Simulation summary

r2SCAN+rVV10 run on NaAlP₂Se₆ in C2, No. 5, two-dimensional crystal, 3-layer finished: conduction band minimum below the vacuum level = 3.91 eV
HSE06 run on InAl2P2Sb in Imm2, (010) surface, 12.4 Å film finished: conduction band minimum below the vacuum level = 4.11 eV
r2SCAN run on Ag2InBS4 in I-4, (100) surface, 11.1 Å film finished: conduction band minimum below the vacuum level = 3.61 eV
r2SCAN+rVV10 run on BeZnTe₂ in Pmc2₁, No. 26, (010) face, thickness t = 21.4 Å finished: conduction band minimum below the vacuum level = 3.18 eV
HSE12s run on PbMn2I6 in C2/m, sheet, 1 layer finished: conduction band minimum below the vacuum level = 2.94 eV
LDA run on ordered In₀.₆Ga₀.₄P in I4̄m2, No. 119, (100) face, thickness t = 4.0 Å finished: conduction band minimum below the vacuum level = 4.17 eV
HSE06 run on Ag₂BiSbSe₄ in Imma, No. 74, (110) face, thickness t = 14.3 Å finished: conduction band minimum below the vacuum level = 3.80 eV
LDA run on Ga₃N₂P in Imm2, No. 44, (100) face, thickness t = 6.8 Å finished: conduction band minimum below the vacuum level = 4.17 eV